Simulation summary

Q: What does r2SCAN meta-GGA give for monoclinic NaMgAlF$_{6}$ (space group P2$_{1}$, monoclinic)?
A: The density is 3.02 g/cm³ and the cohesive energy is 4.98 eV/atom.

Q: What does r2SCAN+rVV10 give for tetragonal KBa$_{2}$GdO$_{4}$ (space group P$\bar{4}$2$_{1}$c, tetragonal)?
A: The density is 5.31 g/cm³, the energy above competing phases is 148 meV/atom and the cohesive energy is 5.39 eV/atom.